Computed values

bare Ir(111) slab, C atom (bonded to 3 H and Al) of intact adsorbed AlMe2Cl, coverage 0.98 × 10¹⁴ cm⁻² by PBEsol ΔSCF on r2SCAN+rVV10 geometries (remark: its lab check passed, but had no case like this; partly dissociated, with a bond stretched by over 18%) -> Fermi-referenced C 1s XPS binding energy calibrated to a single measured peak 282.96 eV
dehydrated a-SiO2 surface carrying free OH groups (1.4 per nm²) alongside strained, exposed Si atoms, C atom (bonded to 3 H and C) of intact adsorbed Si(nPr)(OMe)3, coverage 0.69 × 10¹⁴ cm⁻² by HSE06 ΔSCF on r2SCAN+rVV10 geometries (remark: its lab check passed, but had no case like this; one small patch, and a learned potential made the glass; the surface is metastable, as it has a lower form) -> binding energy Eb of the carbon 1s level with respect to the vacuum level of the surface without adsorbates (calibrated to one measured line) 291.04 eV
bare Mo(110) slab, C atom (bonded to 2 H, C and Al, and to Mo of the surface; one of 3 alike) of intact adsorbed AlEt3, coverage 0.89 × 10¹⁴ cm⁻² by PBEsol ΔSCF on r2SCAN+rVV10 geometries (remark: its lab check passed, but had no case like this; at best metastable, as a reacted form is lower) -> Fermi-referenced C 1s XPS binding energy calibrated to a single measured peak 283.68 eV
(0001) face of ruthenium with 25% of its hcp hollows filled by oxygen in a 2×2 superstructure, C atom (bonded to 3 H and Si; one of 3 alike) of intact adsorbed trimethyl(pyrrolidino)silane, coverage 0.99 × 10¹⁴ cm⁻² by RPBE ΔSCF on r2SCAN+rVV10 geometries (remark: its lab check passed, but had no case like this; the hole is probably overscreened in this small cell; a charge-transfer final state, so the main line may lie higher) -> Fermi-referenced C 1s XPS binding energy calibrated to a single measured peak 284.72 eV
clean TiN(100), C atom (in C8H10O2Ru; bonded to O and Ru; C-O 1.19 Å, C-Ru 1.80 Å) of the adsorbed product of the step Ru(dmbd)(CO)3 → Ru(dmbd)(CO)2* + CO* (dmbd = 2,3-dimethylbutadiene), coverage 0.86 × 10¹⁴ cm⁻² by r2SCAN ΔSCF on r2SCAN+rVV10 geometries (remark: its lab check passed, but had no case like this; the product may have lower forms) -> Fermi-referenced C 1s XPS binding energy calibrated to a single measured peak 286.37 eV
bare (100)-oriented silicon surface with asymmetric dimers in a primitive (2×2) pattern, C atom (in C2H6N; bonded to 3 H and N; 1.7 Å above the adsorbate-free surface's top heavy atom) of reacted Sn(NMe2)4 (split into C6H18N3Sn (on Si) and C2H6N (on Si)), coverage 0.85 × 10¹⁴ cm⁻² by r2SCAN ΔSCF on r2SCAN+rVV10 geometries (remark: its lab check passed, but had no case like this; other products may be lower) -> binding energy Eb of the carbon 1s level with respect to the vacuum level of the surface without adsorbates (calibrated to one measured line) 290.58 eV
hydroxylated α-Al2O3(0001) slab carrying 15.3 bridging OH groups per square nanometer of surface, C atom (bonded to 2 H, and to O of the surface) of intact adsorbed CH2, coverage 0.73 × 10¹⁴ cm⁻² by PBEsol ΔSCF on r2SCAN+rVV10 geometries (remark: at best metastable, as a reacted form is lower) -> binding energy Eb of the carbon 1s level with respect to the vacuum level of the surface without adsorbates (calibrated to one measured line) 288.55 eV
hydroxylated (001) face of monoclinic-phase HfO2 bearing 7.6 bridging OH groups per square nanometer, C atom (in C6H18N3Sn; bonded to 3 H and N; C-N 1.48 Å; one of 5 alike) of the adsorbed product of the step O-H* + Sn(NMe2)4 → O-Sn(NMe2)3* + HNMe2, coverage 0.95 × 10¹⁴ cm⁻² by PBEsol ΔSCF on r2SCAN+rVV10 geometries (remark: its lab check passed, but had no case like this; the product may have lower forms) -> binding energy Eb of the carbon 1s level with respect to the vacuum level of the surface without adsorbates (calibrated to one measured line) 290.13 eV